{"compound": "Mg2ZnO3 (magnesium zinc oxide)", "space_group": "P-3m1", "system": "+1.6% uniaxial strain along [1-100]", "method": "r2SCAN meta-GGA", "harmonic mean of the directional hole effective masses [m0]": 1.147, "energy relative to the unstrained structure [meV atom⁻¹]": 1.977, "axial stress under uniaxial loading (tensile positive) [GPa]": 4.326}